amorphous InGaZnO4 with a low mass density of 4.75 g cm⁻³, O atom (bonded to 3 In and 1 Zn; 3.75 Å from the defect) at an O vacancy holding one H (charge +1; as H on metal; the missing O was bonded to 1 In, 1 Ga and 2 Zn; nearest metals Zn at 1.7 Å, Zn at 1.9 Å, Ga at 2.2 Å, In at 2.5 Å and Zn at 3.1 Å) by LAK on r2SCAN geometries (remark: such values missed their lab check; a learned potential made the glass; the sign means little, as η is near 1) → ¹⁷O QCC (C_Q) -2.64 MHz